Computed values

DFT-r2SCAN predicts that a (211) slab of Sc₃Zn₃N (Fd3̄m, #227) has a surface energy σ of 1.62 J m⁻². r2SCAN, from the Fermi surface predicts that LaAg8Al4 (I4/mmm) has an average plasma frequency of 4.52 eV. DFT-r2SCAN gives Li₄Bi₂O₅ (P1̄, #2) a K0 of 56 GPa. r2SCANh gives Zn₄O(AsO₄)₂ (P2₁/c, #14) an electronic part of the relative permittivity (εel) of 3.35, a lowest zone-center optical phonon frequency of 65 cm^-1 and a highest zone-centre vibrational frequency including the LO shift of 930 cm^-1. DFT-HSE06 predicts that Nd₃BiO₆ (R3̄, #148) has a phonon thermal conductivity in the direction of highest conductivity at 300 K from HSE06 Boltzmann transport calculations of 2.35 W/mK. DFT-r2SCAN predicts that spinel ZnGa2O4 (Fd-3m) has a highest AO figure of merit for longitudinal acoustic waves of 1.46 10⁻¹⁵ s³/kg, a largest Brillouin scattering figure of merit n⁷p²/ρv of 28.7 10⁻⁹ m² s/kg, a dn_avg/dP of -2.51 10⁻³ per GPa and a maximum stress-optic coefficient of 3.16 per TPa. DFT-r2SCAN gives Mg4HgSe5 (R3m) a ρ of 4.27 g cm⁻³, an energy relative to the most stable decomposition products of 12 meV per atom and an energy of cohesion of 3.21 eV/atom. DFT-r2SCAN predicts that the (102) surface of Li2Ta3N5 (C2/m) has a WF of 2.97 eV.